Computed values

When tungsten-site ruthenium in 2H-WSe<sub>2</sub> is calculated with DD-RSH-CAM (remark: a lower state may be missing), the q<sub>min</sub> (lowest stable charge state) is -1 e.
We ran HSE06 on scandium-site magnesium in cubic Sc<sub>2</sub>O<sub>3</sub> (24d site, 6-fold O coordination, mean distance 2.12 Å) (remark: not checked against measurements) and found that its q<sub>min</sub> (lowest stable charge state) is -1 e.
When molybdenum-site antimony in 2H-MoTe<sub>2</sub> in P6<sub>3</sub>/mmc, hexagonal is calculated with DD-RSH-CAM (remark: a charge may not be stable; this method missed its lab check), the q<sub>min</sub> (lowest stable charge state) is -2 e.
We ran HSE06 on Fe on Si's site in 4H-SiC in P63mc (on the 2b site with 4 C neighbours at a mean 1.89 Å) (remark: a charge may not be stable; this method missed its lab check) and found that its q<sub>min</sub> (lowest stable charge state) is -2 e.